Simulation summary

Compound	Space group	Case	Functional	Remark	Result
zinc-blende GeSi	F-43m	Ga on Ge's site, ordered model, charge -1	DFT-HSE06	-	on-site force constant of Ga (in any direction) 11.3 eV/Å²
beta-Ga2O3	No. 12	tetrahedral gallium position	DFT-HSE06	-	on-site force constant of Ga (softest direction) 19.4 eV/Å²; on-site force constant of Ga (intermediate direction) 24.2 eV/Å²; on-site force constant of Ga (stiffest direction) 26.8 eV/Å²
rutile GeO2	P42/mnm	Ga on Ge's site, charge -1	DFT-PBEsol	-	on-site force constant of Ga (softest direction) 14.6 eV/Å²; on-site force constant of Ga (intermediate direction) 14.7 eV/Å²; on-site force constant of Ga (stiffest direction) 26.1 eV/Å²
InAs	-	Ga_In defect, electrically neutral	DFT-r2SCAN	the host's gap nearly or wholly closes in this functional	on-site force constant of Ga (in any direction) 7.7 eV/Å²
monoclinic ZrO2	No. 14	Ga_Zr defect, q = -1	DFT-PBEsol	-	on-site force constant of Ga (softest direction) 9.0 eV/Å²; on-site force constant of Ga (intermediate direction) 10.6 eV/Å²; on-site force constant of Ga (stiffest direction) 14.1 eV/Å²
3C-SiC	F-43m	Ga on Si's site, charge -1	DFT-r2SCAN	-	on-site force constant of Ga (in any direction) 18.8 eV/Å²
β-Si3N4	-	Ga_Si defect, q = -1	DFT-PBEsol	its small supercell probably lowers the symmetry	on-site force constant of Ga (softest direction) 20.3 eV/Å²; on-site force constant of Ga (intermediate direction) 23.1 eV/Å²; on-site force constant of Ga (stiffest direction) 26.2 eV/Å²